Simulation summary

At the r2SCAN level, tetragonal SnGeSi6 [P-42m] ((001) in-plane biaxial strain of -1.2%) shows an E(ε) − E(0) of 3.244 meV atom⁻¹ and an average in-plane normal stress (+ tensile, − compressive) of -1.969 GPa.
At the PBEsol level, Be2ZnSe3 [Cc] (+3.6% biaxial strain in the (001) plane, other dimensions held) shows an E(ε) − E(0) of 25.72 meV atom⁻¹ and an average in-plane normal stress (+ tensile, − compressive) of 5.697 GPa.